The reaction SiH4(g) → SiH3* + H* (dissociative adsorption; SiH3 goes to the P atom and H to the Ga atom) at two bonded surface atoms (bare Ga and bare P) on bare GaP(110) (periodic cell with a 1.25 nm² cross section) was studied in r2SCAN+rVV10, where its final-state Si–P bond length (new bond) equals 2.24 angstrom and its final-state H–Ga bond length (new bond) equals 1.55 angstrom.